First-principles data

At the HSE06 ΔSCF on r2SCAN+rVV10 geometries level, a surface Si atom (bonded to 3 Si, and to Cl of the adsorbate; 1.7 Å below the adsorbate-free surface's top heavy atom) beside reacted SiH2Cl2 (split into ClH4NSi (with NH2 from the slab, with no bond to the surface) and Cl (on Si)) on (NH2 + H)/Si(100)-(2×1) (one pair per dimer, all NH2 on one side of the row) (coverage 0.85 per nm²) (remark: its lab check passed, but had no case like this; other products may be lower) shows a core-level Si 2p3/2 binding energy (from the vacuum level of the adsorbate-free surface, calibrated to one measured line) of 104.44 eV and a core-level Si 2p3/2 binding-energy shift (relative to the substrate's own line) of 1.09 eV.